Task: estimate the r²SCAN+rVV10 result for Ce:ZrO₂ in the antipolar Pbca phase, 6.25 cation% Ce (εxx = εyy = +2% referred to the polar phase's (111) plane, this phase's own lowest-energy orientation, one SQS realization, Zr₃₀Ce₂O₆₄).
Answer: V/N_cation 34.96 Å3 and average biaxial film stress σf (compressive negative) 7.4 GPa

Task: estimate the ωB97M-V/SMD//B3LYP-D4 with 12 explicit outer waters result for ligand exchange in water ([Au(H₂O)₂]⁺ + C₂H₃O₂⁻ ⇄ [Au(C₂H₃O₂)(H₂O)] + H₂O) (ligand, in any protonation state: acetate) (remark: this method missed its lab check; the method's mean absolute error on like measurements is 1.8 log units).
Answer: log10 K_assoc at T = 25 °C 4.8 and standard Gibbs free energy change for the reaction at 25 °C -27.5 kJ/mol

Q: What does HSE06 on r²SCAN geometries give for a Zn atom (bonded to 4 O; 3.50 Å from the defect) at an O vacancy (charge +2; the missing O was bonded to 3 In and 1 Zn; nearest metals In at 2.1 Å, Zn at 2.2 Å, In at 2.4 Å, In at 2.9 Å and Ga at 3.0 Å) in amorphous InGaZnO4 (remark: such values missed their lab check; a learned potential made the glass)?
A: The C_Q(⁶⁷Zn) is 12.4 MHz.

Task: estimate the rev-vdW-DF2 result for gaseous Ir(C5Me5)(allyl)(C2F5) (C2F5 has SMILES F[C-](F)C(F)(F)F) (from the crystal with space group P-1, 4 formula units per primitive cell).
Answer: dipole moment 7.00 D and mean bond length ⟨d(Ir–C)⟩ 2.200 Å

Task: estimate the r²SCAN+rVV10 with PBEsol's Born charges and ε∞ result for the 8-formula-unit perovskite SrTiO₃ cell containing 1 Al and 1 Ta in place of Ti atoms (stress-free Pm cell, most stable ordering found, pseudocubic frame with a ≤ b ≤ c, single-domain state at 0 K, strain held fixed) (remark: this method missed its lab check; functionals disagree over twofold along one direction; the cell is polar, so this may be a frozen ferroelectric's response; omits the quantum motion that keeps real SrTiO3 non-polar).
Answer: average static dielectric constant 178, εs along a 100, εb(0) 102 and static εr along c 331

Q: What does r²SCAN+rVV10 give for one Co atom on a free-standing pristine PtS₂ monolayer with the octahedral 1T structure (remark: not checked against measurements)?
A: The penetration barrier through the sheet from the most stable site is 2.44 eV.

Q: What does transition-state theory on rev-vdW-DF2//r²SCAN+rVV10 give for RuO4 adsorbed on a full inhibitor layer of trichloro(propyl)silane (bound by Si(nPr)Cl3 → SiC3H7Cl2* + Cl*; 1.7 per nm²) on bare TiN(100) surface (simulation cell cross-section 1.78 nm²) (remark: not checked against measurements; its electronic state is in doubt; with estimated vibrations)?
A: The Arrhenius activation energy of molecular desorption at 250 °C is 5.06 eV, the lg(k_des/s⁻¹), molecular desorption, T = 150 °C is -42.5, the lg(k_des/s⁻¹), molecular desorption, T = 250 °C is -30.9 and the lg(k_des/s⁻¹), molecular desorption, T = 350 °C is -23.1.

Q: What does r²SCAN+rVV10 give for a free-standing (011) film of 8 cation layers cut from polar orthorhombic (Pca21) HfO2 (polar axis c, in-plane lattice relaxed, with areas as cut, bare, faces named by its polarization as cut) (remark: not checked against measurements; the film left that phase as it relaxed, and what it became depends on the search; the k-mesh can miss a band edge)?
A: The ionisation energy EI on the P+ side is 6.87 eV, the ionisation energy at the polarisation's negative face is 6.87 eV, the electron affinity of the positive polar surface is 2.17 eV, the electron affinity of the negative polar surface is 2.17 eV and the computed bandgap energy (counting any surface states) is 4.7 eV.

Q: What does optB88-vdW//rev-vdW-DF2 give for CH₃C(CH₂)(CH₃)N surface species on a Mo₃Si(110) slab with silicon termination (remark: the same calculation in rev-vdW-DF2 missed its lab check)?
A: The formation energy w.r.t. CH₄(g) + NH₃(g) + H₂(g) is 2.11 eV.

Task: estimate the r²SCAN+rVV10 result for a freestanding (010) film of orthorhombic TiO₂ (brookite, space group Pbca) with a thickness of 8 cation layers (hkl relative to a 9.2 Å × 5.4 Å × 5.1 Å cell, unpassivated) (remark: the same calculation in HSE06 missed its lab check; the k-mesh can miss a band edge).
Answer: ionization energy from the bulk VBM averaged over both surfaces 7.45 eV

Q: What does harmonic transition-state theory on optB88-vdW//rev-vdW-DF2 give for the reaction Ti(C6H6)* → Ti* + C6H6* on Al-terminated γ-TiAl(110) (remark: the same calculation in rev-vdW-DF2 missed its lab check on barriers)?
A: The log10 of the forward rate constant in s⁻¹ at 200 °C is -10.2, the log10 of the forward rate constant in s⁻¹ at 300 °C is -6.0, the log10 of the forward rate constant in s⁻¹ at 400 °C is -3.0 and the log10 kb (s⁻¹ per site, unit coverages) at 300 °C is 8.9.

Q: What does PBE0-D3(BJ)/SMD//B3LYP-D4 give for the aqueous reaction Si(NH₂)₃-NHSiF₃ + OH⁻ (Si–N scission, SiN_x cluster model) (3 additional explicit water molecules, 1 M etchant, associative mechanism) (remark: this method missed its lab check)?
A: The free energy of the pre-reaction complex with respect to the isolated reactants at 25 °C is 12.1 kJ/mol, the ΔG_TS1 referenced to the separate reactants (Si–O bond making and H transfer, T = 25 °C) is 67.5 kJ/mol, the Gibbs free energy of the intermediate (adduct) relative to the separated reactants at 25 °C is 31.6 kJ/mol, the Gibbs free energy of TS2 (Si–N bond cleavage) relative to the separated reactants at 25 °C is 52.3 kJ/mol and the Gibbs free energy of the product complex relative to the separated reactants at 25 °C is -16.4 kJ/mol.

Q: What does ωB97M-V//ωB97X-D3(BJ) give for the gas-phase dissociative ionization e⁻ + ZrF2(NMe2) → ZrF(NMe2) + F⁺ + 2 e⁻ (remark: not checked against measurements; a ground state's spin is unsure)?
A: The thermodynamic threshold (T = 0 K) is 24.49 eV.

Q: What does r²SCAN+rVV10 give for Y-doped wurtzite AlN with Y on 33.3% of cation sites (no applied stress, one SQS realization with cell contents Al₃₂Y₁₆N₄₈)?
A: The effective CN of Al is 3.9, the mean bond length at Al sites is 1.922 Å, the effective CN of Y is 4.1, the mean bond length at Y sites is 2.228 Å, the effective CN of N is 3.4 and the mean bond length at N sites is 1.967 Å.

Task: estimate the r²SCAN+rVV10 result for the etch step (*Si)2SiCl2 + HCl(g) → (*Si)SiCl3 + *SiH (HCl breaking the Si-Si back bond; once the site has reacted with 1 Cl2) on (2×1)-reconstructed Si(100) carrying one Cl on every dimer atom (1.18 nm^2 surface supercell) (remark: this method missed its lab check on barriers; includes the strain of a crowded layer).
Answer: intrinsic barrier from the adsorbed state 1.56 eV, transition state energy with respect to the separated reactants 1.38 eV, reverse reaction barrier 2.57 eV and effective barrier, defined as the largest rise from any state to a later state 1.56 eV

Q: What does LDA give for polar orthorhombic (Pca21) ZrO2 with Sc on 12.5% of the cation sites and Nb on 12.5% of the cation sites (stress-free, one quasi-random Zr24Sc4Nb4O64 cell, uniform polarization reversal with oxygen crossing the cation planes, through Pbcm) (remark: not checked against measurements)?
A: The ferroelectric switching energy barrier is 119.5 meV per formula unit, the E_reversed − E_initial (dopants fixed in place) is 0.6 meV per formula unit and the spontaneous polarization Ps (half the switched charge along c) is 66.0 μC cm⁻².

Task: estimate the r²SCAN+rVV10 result for HfO₂:Al (Pca2₁, 6.25% cation-site substitution, 1.56% of O sites vacant for charge balance) (film orientation (001), -3% biaxial strain, Hf₃₀Al₂O₆₃ simulation cell, one quasi-random structure).
Answer: V/N_cation 31.49 Å3, average anion off-centring along the polar direction, relative to the fluorite sites 0.264 Å and average biaxial film stress σf (compressive negative) -15.1 GPa

Q: What does HSE06-D3(BJ)//r²SCAN+rVV10 give for the reaction O-H* + Ru(EtCp)2 → O-Ru(EtCp)* + EtCpH (Ru(EtCp)2 = bis(ethylcyclopentadienyl)ruthenium) at a full inhibitor layer of acetic acid (bound by AcOH + OH* → C2H3O2* + H2O; 5.7 per nm²), less one molecule per cell, on wurtzite-type CoO(0001) surface with a bridging OH coverage of 5.7 nm⁻² (model of the native oxide of Co) (simulation cell cross-section 1.40 nm²) (remark: not checked against measurements; from a constrained structure, not a true saddle)?
A: The ETS relative to the separated reactants is 3.38 eV, the transition-state energy relative to the adsorbed state is 4.18 eV and the shift of the transition-state energy by the inhibitor, inhibited less uninhibited surface, each at its best site is 2.20 eV.

Task: estimate the r²SCAN result for LuCu₂ [Imma] (r2SCAN-relaxed structure, a < b < c).
Answer: G/A (ballistic) across (111) 0.715 ×10¹⁵ S/m²

Q: What does HSE give for O on N's site in a stack of monoclinic HfO2(010) between TiN(001) electrodes with 3.7 more O per nm² (topmost electrode plane facing the oxide at interface 1, 5 Ti ligands, Ns = 9.4×10¹³ cm⁻²) (remark: one site in one model; only its sign was checked against measurements)?
A: The ΔSBH for electrons (positive = increase in effective work function) is -0.01 eV.

Task: estimate the rev-vdW-DF2 on r²SCAN+rVV10 geometries result for one Kr atom in amorphous SiO₂ (OH/Si = 1/6, modeled as Si₃₆O₇₅H₆) (min.-energy site, 1 cell, d(center–nearest atom) = 3.48 Å in pristine glass, min. contact d(Kr···O) = 3.50 Å) (remark: not checked against measurements; the glass is a bond-switching model).
Answer: incorporation energy E_inc (free-gas reference, negative means bound) -0.35 eV

Task: estimate the r²SCAN-D4//ωB97X-D3(BJ) result for the gas-phase dissociative electron attachment e⁻ + FeCpEt(CO) → FeEt(CO) + Cp⁻ (remark: not checked against measurements; a ground state's spin is unsure).
Answer: thermodynamic threshold (T = 0 K) 1.88 eV

Task: estimate the PBE0-D3(BJ) result for the gas-phase reaction RhCl(PF3)2 → RhCl(PF3) + PF3 (remark: not checked against measurements; spin-orbit coupling is treated only roughly; a ground state's spin is unsure).
Answer: BDE at 298 K 198.3 kJ/mol and ΔrS(298 K, 1 bar) 177 J/(mol K)

Task: estimate the r²SCAN+rVV10//rev-vdW-DF2 result for AlH3 adsorbed on Cu(111) (remark: the same calculation in rev-vdW-DF2 missed its lab check; some starts fell apart, so it may be short-lived).
Answer: energy of adsorption (negative = exothermic) -2.26 eV and formation energy relative to Al(s) and H₂(g) -0.71 eV